{"formula": "aluminum niobate", "sg": "Cmmm", "xc": "HSE06", "mean atomic volume [Å³ per atom]": 10}
{"formula": "Al4Sb3As", "sg": "R-3m", "case": "at 4.5 gigapascals", "xc": "PET-MAD-S 1.6 (machine-learned potential)", "remark": "without LO-TO splitting", "top zone-centre optical mode [cm-1]": 294}
{"formula": "CsAlTe2", "sg": "C2/c", "xc": "r2SCAN+D3(BJ)", "hole effective mass (harmonic mean over directions) [m₀]": 0.880}
{"formula": "CdHg2Zn2Se5", "sg": "I-4m2", "case": "-2% isotropic strain within the (001) plane", "xc": "r2SCAN", "lattice constant a [Å]": 4.110, "c-axis length [Å]": 30.94, "density [g/cm3]": 6.604, "avg. NN distance rNN [Å]": 2.552, "distance from mercury to the closest atom in its first coordination shell [Å]": 2.654, "longest Hg–X distance (X = first-shell neighbor) [Å]": 2.657}
{"formula": "Cd5Cu", "sg": "P-3m1", "xc": "PBEsol", "density of states N(E) averaged over approximately EF ± 0.2 eV [states/eV per atom]": 0.297, "elastic tensor component C11 [GPa]": 66.85, "elastic tensor component C12 [GPa]": 74.65, "elastic tensor component C13 [GPa]": 60.31, "elastic tensor component C33 [GPa]": 77.13, "elastic tensor component C44 [GPa]": 15.91}
{"formula": "CdPbF6", "sg": "R-3", "case": "on the lattice of ZnPbF6", "xc": "HSE06", "calculated Eg [eV]": 4.4}
{"formula": "NaLa2TaS5O", "sg": "P1", "xc": "PBEsol", "formation energy [eV atom⁻¹]": -1.9}
{"formula": "Y4ZrCu", "sg": "P4/mmm", "xc": "r2SCAN", "calculated Eg [eV]": 0.0}
{"formula": "WMoSiGe3", "sg": "Cm", "xc": "LDA", "density of states N(E) averaged over approximately EF ± 0.2 eV [states/eV per atom]": 0.212}
{"formula": "In2Al5As4P3", "sg": "R3m", "case": "-1% isotropic strain within the (0001) plane", "xc": "r2SCAN", "static relative permittivity": 11}
{"formula": "Fe6PbSi", "sg": "P4/mmm", "xc": "PET-OMat-S (machine-learned potential)", "elastic tensor component C44 [GPa]": 104.1, "νH": 0.309, "longitudinal sound velocity vl (polycrystalline) [km s⁻¹]": 4.388, "polycrystalline shear wave velocity [km s⁻¹]": 2.307, "Debye temperature from elastic wave velocities [K]": 329.5}
{"formula": "LaY2Cd", "sg": "P4/mmm", "case": "lattice parameters set to LaY2In values", "xc": "HSE06", "calculated Eg [eV]": 0.0}
{"formula": "GePtO4", "sg": "I4_1md", "xc": "SevenNet-l3i5 (machine-learned potential)", "lowest Γ-point phonon frequency excluding acoustic modes (imaginary reported as negative) [cm-1]": 51.06}
{"formula": "PdCuO2", "sg": "R-3m", "xc": "PBEsol", "bulk modulus [GPa]": 180}
{"formula": "CaMgSe2", "sg": "R3m", "xc": "HSE12s", "calculated smallest valence-to-conduction band gap at the same k-point [eV]": 3.438}
{"formula": "Rh2MnAl", "sg": "P4/mmm", "xc": "HISS", "lowest Γ-point phonon frequency excluding acoustic modes (imaginary reported as negative) [cm-1]": 142.3}
{"formula": "Al5P2As2Bi", "sg": "R3m", "case": "-1.5% isotropic strain within the (0001) plane", "xc": "GFN1-xTB (tight binding)", "strain energy [meV atom⁻¹]": 3.830, "⟨σ∥⟩ (tension positive) [GPa]": -1.585}
{"formula": "CsCl-type VRu", "case": "+3% isotropic strain within the (110) plane", "xc": "r2SCAN", "density [g/cm3]": 9.208, "avg. NN distance rNN [Å]": 2.562, "distance from ruthenium to the closest atom in its first coordination shell [Å]": 2.562, "longest Ru–X distance (X = first-shell neighbor) [Å]": 2.664, "strain along the (110) plane normal [%]": -2.970}
{"formula": "Ti3GaC", "sg": "Cmcm", "xc": "MS-PBEl", "remark": "doubtful: it includes the strain energy of another functional's geometry", "formation energy [eV atom⁻¹]": -0.7}
{"formula": "SnPAsO6", "sg": "P312", "xc": "PBEsol", "bulk modulus [GPa]": 138}
{"formula": "Ag7Pt", "sg": "Fm-3m", "xc": "PET-OMAD-S (machine-learned potential)", "longitudinal sound velocity vl (polycrystalline) [km s⁻¹]": 4.013, "polycrystalline shear wave velocity [km s⁻¹]": 1.950, "Debye temperature from elastic wave velocities [K]": 257.1}
{"formula": "Hf2NbSe6", "sg": "R-3", "xc": "rVV10", "remark": "without LO-TO splitting", "top zone-centre optical mode [cm-1]": 229}
{"formula": "Rb2HOBr", "sg": "P21/m", "case": "+1% uniaxial strain along [001], other dimensions held", "xc": "HSE06", "calculated smallest valence-to-conduction band gap at the same k-point [eV]": 4.969}
{"formula": "Mg3Cd3Se2Te4", "sg": "P3m1", "case": "under biaxial strain of +1% in the (0001) plane, other dimensions fixed", "xc": "r2SCAN", "lowest Γ-point phonon frequency excluding acoustic modes (imaginary reported as negative) [cm-1]": 21.40, "mean electronic dielectric constant ε∞": 5.854, "directionally averaged long-wavelength refractive index": 2.420}
{"formula": "PbSi3C3Sn", "sg": "Pm", "case": "+2% isotropic strain within the (001) plane", "xc": "PBEsol", "calculated Eg [eV]": 0.0}
{"formula": "LaPtIn3", "sg": "I4mm", "xc": "HISS", "density of states N(E) averaged over approximately EF ± 0.2 eV [states/eV per atom]": 0.380}
{"formula": "CsRbCd2P2", "sg": "P4mm", "case": "+0.8% isotropic strain within the (001) plane", "xc": "PBEsol", "mean atomic volume [Å³ per atom]": 28}
{"formula": "LuScIn4S8", "sg": "C2/m", "xc": "PET-MAD-S 1.6 (machine-learned potential)", "formation energy [eV atom⁻¹]": -1.2}
{"formula": "Ni2WCu", "sg": "P4/mmm", "xc": "PBEsol", "elastic tensor component C13 [GPa]": 195.9, "elastic tensor component C33 [GPa]": 252.2, "elastic tensor component C44 [GPa]": 150.8, "νH": 0.319, "longitudinal sound velocity vl (polycrystalline) [km s⁻¹]": 5.288, "polycrystalline shear wave velocity [km s⁻¹]": 2.728}
{"formula": "HgB2C8As8", "sg": "P-3m1", "xc": "r2SCAN+D3(BJ)", "calculated Eg [eV]": 0.4}
{"formula": "Y2AsN", "sg": "P4/mmm", "xc": "WC", "mean atomic volume [Å³ per atom]": 19}
{"formula": "LAO", "sg": "P2_1/m", "xc": "vdW-DF-C09", "remark": "doubtful: it includes the strain energy of another functional's geometry", "formation energy [eV atom⁻¹]": -3.4, "observed": "La2Al2O6 (R-3c): formation enthalpy = -3588 kJ/mol, or -3.7185 eV/atom (298 K)"}